Computed values

Within DFT (PBEsol), ilmenite-type ZnGeO3 [R-3] (+3% shear strain between [1-100] and [0001]) is found to have an energy relative to the unstrained cell of 0.821 meV/atom and a shear stress of 0.853 GPa. Ni2Y7TeSe [Imm2, no. 44] (uniaxially strained by -1% along [001]) was studied in MACE-MPA-0 (machine-learned potential), where its energy relative to the unstrained cell equals 0.522 meV/atom and its uniaxial stress, positive in tension equals -0.648 GPa.